DFT results

Compound; Space group; Case; Functional; Formation enthalpy [eV/atom]; measured
tantalum; Im-3m; -; r²SCAN; 0.00; -
TlAlO2; Ima2; -; r2SCAN+rVV10; -2.37; -
Sr2PdO3; Immm; -; r²SCAN; -2.29; -
cubic TiS2; Fd-3m; no spin; r2SCAN+rVV10; -1.50; TiS2 (P-3m1): formation enthalpy -407.1 kJ/mol (298 K)
Pb2CdMn2Se3Br4; C2/m; -; r2SCAN+U+rVV10; -0.94; -
KTl5O3; P2/m; -; r²SCAN; -0.81; -
NiAs2O6; P-31m; -; r2SCAN+U; -1.42; -
Nb2PbC; P63/mmc; -; r²SCAN; -0.35; -
PbPt6O8; Pm-3; -; r²SCAN; -0.60; -
Rh3ZnGa2; P4/mmm; -; r²SCAN; -0.70; -
Ni3Ga2Ge; P-6m2; -; r²SCAN; -0.37; -
CrIr2V3O12; Imma; -; r2SCAN+U; -1.89; -
Li2PtAl3O6; R-3m; -; GGA-PBEsol; -2.53; -
K4CaI6; R-3c; -; r2SCAN+rVV10; -1.73; -
Li2AuSn; F-43m; -; r²SCAN; -0.55; -
RbInSn3Ge2; Cmc21; -; r²SCAN; -0.14; -